Calculated properties

Compound; Symmetry; Method; Result
Ag3AuS2; I4132; r2SCAN; mean electron mass 0.26 m_e
Mg₂In₂Sn; #15; r2SCAN; "unscreened plasma energy of free electrons 6.66 eV; least unscreened plasma energy over polarisations 6.38 eV; lowest plasmon 11.77 eV; plasmonic quality −ε1/ε2 at 633 nm 1.5; sunlight absorbed by an opaque piece 19 %; daylight through a 10 nm film 24 %"
Nb₂Fe₅AlB₂; #127; r2SCAN; "electrons per atom (filled shells, Nb 4d) 4.2; band centre from the Fermi level (filled shells, Nb 4d) -3.07 eV; electrons per atom (filled shells, Fe 3d) 6.9; band centre from the Fermi level (filled shells, Fe 3d) -2.03 eV; electrons per atom (filled shells, Al 3p) 2.4; band centre from the Fermi level (filled shells, Al 3p) -3.53 eV"
SrCo₂(AsO₄)₂; #148; r²SCAN+U; "electron mass (in the ab plane) 0.38 m_e; electron mass (along c) 0.47 m_e"
hexagonal CaAl₂O₄; -; r2SCAN; "electrons per atom (filled shells, Al 3p) 0.7; band centre from the valence band top (filled shells, Al 3p) -2.90 eV; electrons per atom (filled shells, O 2p) 5.3; band centre from the valence band top (filled shells, O 2p) -1.87 eV"
CaCu₂P₂; #139; r2SCAN; "permittivity at 633 nm (ε1) 7.6; permittivity at 633 nm (ε2) 15"
CrRh₅Pd₂; #139; r2SCAN; volume 13.9 Å³/atom
CaCrO2I; C2/m; r²SCAN+U; net moment 0.00 μB/atom
MgMn₂Pd₉; #123; r2SCAN; "log moment slope with log volume 0.28; hydrostatic bulk modulus 155 GPa"
YAu₂; #139; r2SCAN; "electrons per atom (filled shells, Y 4d) 2.2; band centre from the Fermi level (filled shells, Y 4d) -3.02 eV; electrons per atom (filled shells, Au 5d) 9.6; band centre from the Fermi level (filled shells, Au 5d) -4.85 eV"
RaCrS₃; #194; r2SCAN; net moment 0.00 μB/atom
BaPt₄CuSn₂; #166; r2SCAN; states at Fermi level with spin-orbit coupling 0.43 per eV per atom